First-principles data

Si₃C (space group P4̄m2, tetragonal), P substituting for C, 1 in 8
functional: DFT (PBE)
substitution energy: -1.10 eV

CoPt2NiAl4 (space group Amm2), Rh substituting for Ni, under +1.5% of biaxial strain in the (001) plane (on the ordered crystal's own axes), 1 in 4
functional: AM05
density of states within about 0.4 eV of the Fermi level: 0.479 states/eV per atom

polar orthorhombic zirconia(1 0 0), 10.5 Å film
functional: HSE06@PBE
ionization energy: 8.54 eV

CdAl4 (space group R-3m)
functional: SevenNet-0 (machine-learned potential)
formation energy: 0.05 eV/atom